CCSD(T)//ωB97X-D3(BJ) predicts that gaseous AgCl(C2H4) (name: chloro(ethylene)silver) (remark: not checked against measurements) has a vertical ionization energy of 9.54 eV, an adiabatic ionization energy of 9.48 eV, a vertical electron affinity of 0.08 eV, an adiabatic electron affinity Eea of 0.66 eV and a VDE (anion) of 1.49 eV. r2SCAN-D4//ωB97X-D3(BJ) predicts that gaseous Al(iPr)3 (name: triisopropylaluminium) (remark: this method's mean absolute error is over its lab check's limit) has a vertical ionization energy of 7.90 eV. PBE0-D3(BJ)//ωB97X-D3(BJ) predicts that gaseous B(SiH3) (name: (silyl)boron) (remark: not checked against measurements; a structure keeps a stray imaginary mode) has a vertical ionization energy of 8.27 eV, an adiabatic ionization energy of 8.08 eV, a vertical electron affinity of 0.96 eV and an adiabatic electron affinity Eea of 1.16 eV. r2SCAN-D4//ωB97X-D3(BJ) predicts that gaseous LaS (name: lanthanum monosulfide) (remark: not checked against measurements) has a vertical ionization energy of 5.56 eV, an adiabatic ionization energy of 5.52 eV, a vertical electron affinity of 1.06 eV, an adiabatic electron affinity Eea of 1.08 eV and a VDE (anion) of 1.09 eV. r2SCAN-D4//ωB97X-D3(BJ) predicts that gaseous RuBr3 (name: ruthenium tribromide) (remark: not checked against measurements) has a vertical ionization energy of 8.84 eV, a vertical electron affinity of 2.82 eV, an adiabatic electron affinity Eea of 3.44 eV and a VDE (anion) of 3.74 eV. CCSD(T)//ωB97X-D3(BJ) gives gaseous GeH3(tBu) (name: (tert-butyl)germane) (remark: not checked against measurements) a vertical ionization energy of 9.84 eV and an adiabatic ionization energy of 8.86 eV. B2GP-PLYP-D3(BJ)//ωB97X-D3(BJ) gives gaseous Co(CO)4 (name: tetracarbonylcobalt) (remark: spin-contaminated) a vertical ionization energy of 8.21 eV. r2SCAN-D4//ωB97X-D3(BJ) gives gaseous Htriaz (name: 1,3-diisopropyltriazene) (remark: this method's mean absolute error is over its lab check's limit) a vertical ionization energy of 8.20 eV. r2SCAN-D4//ωB97X-D3(BJ) gives gaseous InMe2(NiPr2) (name: (diisopropylamido)dimethylindium) (remark: not checked against measurements) a vertical ionization energy of 7.01 eV, an adiabatic ionization energy of 6.37 eV, an adiabatic electron affinity Eea of 0.44 eV and a VDE (anion) of 1.05 eV. ωB97M-V//ωB97X-D3(BJ) predicts that gaseous Ru(CO)2 (name: dicarbonylruthenium) (remark: not checked against measurements) has a vertical ionization energy of 7.45 eV, a vertical electron affinity of 0.83 eV, an adiabatic electron affinity Eea of 1.18 eV and a VDE (anion) of 1.85 eV. r2SCAN-D4//ωB97X-D3(BJ) gives gaseous RhH(PF3)3 (name: hydridotris(trifluorophosphine)rhodium) (remark: not checked against measurements) a vertical ionization energy of 8.78 eV, an adiabatic ionization energy of 8.36 eV, a vertical electron affinity of 1.11 eV, an adiabatic electron affinity Eea of 2.12 eV and a VDE (anion) of 3.08 eV. CCSD(T)//ωB97X-D3(BJ) predicts that gaseous VO2F (name: fluorodioxovanadium) (remark: not checked against measurements; spin-contaminated) has a vertical ionization energy of 12.05 eV and an adiabatic ionization energy of 11.55 eV. ωB97M-V//ωB97X-D3(BJ) predicts that gaseous InClBr (name: bromochloroindium) (remark: not checked against measurements) has a vertical ionization energy of 8.91 eV, an adiabatic ionization energy of 7.94 eV, a vertical electron affinity of 2.70 eV, an adiabatic electron affinity Eea of 3.31 eV and a VDE (anion) of 3.71 eV. PBE0-D3(BJ)//ωB97X-D3(BJ) gives gaseous Si(iPr)Cl2 (name: dichloro(isopropyl)silicon) (remark: not checked against measurements) a vertical ionization energy of 8.20 eV, an adiabatic ionization energy of 7.14 eV, a vertical electron affinity of 1.21 eV and a VDE (anion) of 2.78 eV. r2SCAN-D4//ωB97X-D3(BJ) gives gaseous Ru(cod)(CO)2 (name: dicarbonyl(1,5-cyclooctadiene)ruthenium) (remark: not checked against measurements) a vertical ionization energy of 7.52 eV, an adiabatic ionization energy of 6.55 eV, a vertical electron affinity of 0.88 eV, an adiabatic electron affinity Eea of 1.23 eV and a VDE (anion) of 1.61 eV. B2GP-PLYP-D3(BJ)//ωB97X-D3(BJ) gives gaseous TeOBr2 (name: dibromooxotellurium) (remark: not checked against measurements) a vertical ionization energy of 10.43 eV, an adiabatic ionization energy of 10.11 eV, a vertical electron affinity of 1.15 eV, an adiabatic electron affinity Eea of 2.79 eV and a VDE (anion) of 3.90 eV. ωB97M-V//ωB97X-D3(BJ) predicts that gaseous ZrCl2(NEt2) (name: dichloro(diethylamido)zirconium) (remark: not checked against measurements) has a vertical ionization energy of 6.84 eV, an adiabatic ionization energy (AIE) including structural rearrangement of the cation of 6.49 eV, a vertical electron affinity of 0.70 eV, an adiabatic electron affinity Eea of 0.83 eV and a VDE (anion) of 0.87 eV. B2GP-PLYP-D3(BJ)//ωB97X-D3(BJ) gives gaseous Zn(OAc)2 (name: bis(acetato)zinc) (remark: not checked against measurements) a vertical ionization energy of 10.86 eV, an adiabatic ionization energy (AIE) including structural rearrangement of the cation of 9.95 eV, an adiabatic electron affinity Eea of 0.45 eV and a VDE (anion) of 2.07 eV. B2GP-PLYP-D3(BJ)//ωB97X-D3(BJ) predicts that gaseous Si(OH)(OMe)2 (name: hydroxodimethoxosilicon) (remark: not checked against measurements) has a vertical ionization energy of 7.76 eV, an adiabatic ionization energy of 6.19 eV, a vertical electron affinity of 0.49 eV, an adiabatic electron affinity Eea of 1.30 eV and a VDE (anion) of 2.32 eV. PBE0-D3(BJ)//ωB97X-D3(BJ) predicts that gaseous Ru(MeCp)(dmpd) (name: (2,4-dimethylpentadienyl)(methylcyclopentadienyl)ruthenium) (remark: not checked against measurements) has a vertical ionization energy of 6.92 eV and an adiabatic ionization energy of 6.48 eV. ωB97M-V//ωB97X-D3(BJ) predicts that gaseous Mo(O2CH) (name: (formato)molybdenum) (remark: not checked against measurements) has a vertical ionization energy of 7.48 eV, an adiabatic ionization energy of 6.71 eV and a vertical electron affinity of 0.66 eV. B2GP-PLYP-D3(BJ)//ωB97X-D3(BJ) gives gaseous WF5(NHMe) (name: pentafluoro(methylamido)tungsten) (remark: not checked against measurements) a vertical ionization energy of 10.80 eV, a vertical electron affinity of 1.96 eV, an adiabatic electron affinity Eea of 2.47 eV and a VDE (anion) of 2.91 eV. r2SCAN-D4//ωB97X-D3(BJ) predicts that gaseous NiF (name: nickel monofluoride) (remark: not checked against measurements; an electronic state is unsure) has a vertical ionization energy of 9.27 eV and an adiabatic ionization energy of 9.16 eV. ωB97M-V//ωB97X-D3(BJ) predicts that gaseous CH3 (name: methyl radical) (remark: not checked against measurements) has a vertical ionization energy of 9.70 eV and a VDE (anion) of 0.40 eV.